DFT results

| Crystal | Space group | Method | V/N [Å³/atom] |
|---|---|---|---|
| Ag₂PtSr₅ | C2/c | r2SCAN meta-GGA | 36.4 |